Calculations on w-Zn0.67Mg0.33O:Ca with Ca at 4.17% of cation sites (stress-free, one quasi-random Zn30Mg16Ca2O48 cell) with r2SCAN (remark: not checked against measurements) yield an a lattice parameter of 3.271 angstrom and a unit-cell parameter c of 5.179 angstrom.
With LDA, we obtain for wurtzite GaN with Mg on 8.33% of the cation sites and Ti on 8.33% of the cation sites (stress-free, one quasi-random Ga40Mg4Ti4N48 cell) (remark: not checked against measurements) an a lattice parameter of 3.179 angstrom and a unit-cell parameter c of 5.137 angstrom.
With LDA, we obtain for In-substituted Al0.83Sc0.17N in the layered hexagonal phase, kept flat, with In at 12.5% cation-site occupancy (stress-free, one quasi-random Al34Sc8In6N48 cell) (remark: not checked against measurements) an a lattice parameter of 3.393 angstrom and a unit-cell parameter c of 4.285 angstrom.
Calculations on r-GeO2 (rutile phase) (stress-free, space group P42/mnm, the ideal rutile cell's axes a ≤ b) with r2SCAN+rVV10 yield a unit cell parameter a of 4.404 angstrom, a b-axis length of 4.404 angstrom, a c-axis length of 2.875 angstrom and a volume per formula unit of 27.87 Å3.